rhombohedral Ba₆Re₂N₆O [R3̄, no. 148], biaxially strained by -1.6% in the (0001) plane
functional: r2SCAN
density of states within about 0.4 eV of the Fermi level: 0.467 states/eV per atom
spin polarisation near the Fermi level: -10.05 %
largest spin moment on one atom: 0.039 μB

tetragonal titanium iron nitride TiFeN [P4/nmm, no. 129], 90° magnetic spiral
functional: AM05
density of states within about 0.4 eV of the Fermi level: 0.766 states/eV per atom
largest spin moment on one atom: 1.773 μB
energy relative to the parallel start: 124.0 meV per Fe atom

tetragonal yttrium silver selenide Y₅AgSe₈ [I4̄, no. 82]
functional: PET-MAD-S 1.6 (machine-learned potential)
elastic constant C44: 25.06 GPa
Poisson's ratio (Hill average): 0.355
longitudinal speed of sound in a polycrystal: 3.601 km/s
transverse speed of sound in a polycrystal: 1.705 km/s
elastic Debye temperature: 199.1 K

orthorhombic strontium cobalt oxide SrCo₃O₄ [Cmmm, no. 65]
functional: r2SCAN
remark: doubtful
magnetic moment: 0.62 μB/atom

Y4Pd3Pt [P4/mmm]
functional: PBEsol
volume: 20.6 Å³/atom

hexagonal LuIn₂ intermetallic [P6/mmm, no. 191]
functional: MACE-MPA-0 (machine-learned potential)
elastic constant C44: 34.95 GPa
Poisson's ratio (Hill average): 0.319
longitudinal speed of sound in a polycrystal: 3.025 km/s
transverse speed of sound in a polycrystal: 1.560 km/s
elastic Debye temperature: 177.9 K

rhombohedral SrMgPt₄Sn₂ intermetallic [R3̄m, no. 166]
functional: PBEsol
volume: 19.8 Å³/atom

triclinic CuFeBr₂I₂ [P1, no. 1], +2% biaxial strain in (001), no Poisson relaxation
functional: HSE06
largest spin moment on one atom: 3.933 μB
energy relative to the unstrained cell: 0.772 meV/atom
mean in-plane stress, positive in tension: 0.159 GPa